DFT results

Calculations on a single Ru atom adsorbed on monolayer WSe2 with r2SCAN+rVV10 yield a distance to the nearest Se atom (at the easiest hop's saddle) of 2.43 Å, a height above the clean surface's outermost atom (at the easiest hop's saddle) of 1.82 Å, a Bader charge (at the easiest hop's saddle) of 0.21 e and a magnitude of its Hirshfeld spin moment (at the easiest hop's saddle) of 1.81 μB.

With r2SCAN+rVV10, we obtain for a single Cu atom adsorbed on monolayer 1T-PtSe2 (remark: may depend on the cell and k-mesh) a distance to the nearest Se atom (at the easiest hop's saddle) of 2.29 Å, a height above the clean surface's outermost atom (at the easiest hop's saddle) of 1.35 Å, a Bader charge (at the easiest hop's saddle) of 0.37 e and a magnitude of its Hirshfeld spin moment (at the easiest hop's saddle) of 0.00 μB.

With r2SCAN+rVV10, we obtain for a single Mo atom adsorbed on monolayer MoSe2 (remark: functionals disagree on its spin) a distance to the nearest Se atom (at the easiest hop's saddle) of 2.76 Å, a height above the clean surface's outermost atom (at the easiest hop's saddle) of 2.21 Å, a Bader charge (at the easiest hop's saddle) of 0.39 e and a magnitude of its Hirshfeld spin moment (at the easiest hop's saddle) of 5.02 μB.